At the rev-vdW-DF2 level, one Sb atom on free-standing monolayer 1H-TaS2 with O in place of one S of the upper face (where it lands from above) shows a Bader charge of Sb of 1.15 e, a Hirshfeld moment of Sb of 0.00 μB, a net spin moment of 0 μB, a shortest Sb-O distance of 2.12 Å, a shortest Sb-S distance of 2.58 Å and a shortest Sb-Ta distance of 2.91 Å.

At the ωB97M-V//ωB97X-D3(BJ) level, gaseous Hf(tBu)(OMe)2 (name: (tert-butyl)dimethoxohafnium) (remark: not checked against measurements) shows an adiabatic ionization energy of 5.43 eV.